{"compound": "TaGe", "space_group": "P2₁3", "system": "(001) slab, 7.6 Å film", "method": "HSE", "remark": "doubtful: it includes the strain energy of another functional's geometry", "γ_surf [J m-2]": 2.12}